With hybrid DFT (HSE06), we obtain for LaY5Mo2O12 (space group P1, triclinic) (remark: doubtful) an orientationally averaged effective hole mass (harmonic average) of 4.300 m_0.

With hybrid DFT (HSE06), we obtain for NbPt (space group Pmma) (-1.6% uniaxial strain along [001]) a lowest zone-centre optic mode frequency (negative when imaginary) of 78.01 cm-1.

With DFT (r2SCAN), we obtain for SnSiO4 (space group Pmmm, orthorhombic) a lowest zone-centre optic mode frequency (negative when imaginary) of -230.3 cm-1.

With DFT-PBEsol, we obtain for Sn2HfGeN4 (space group Cm) a lowest zone-centre optic mode frequency (negative when imaginary) of 79.93 cm-1, a relative permittivity εr (electronic contribution, averaged over directions) of 9.817 and a polarization-averaged long-wavelength refractive index of 3.133.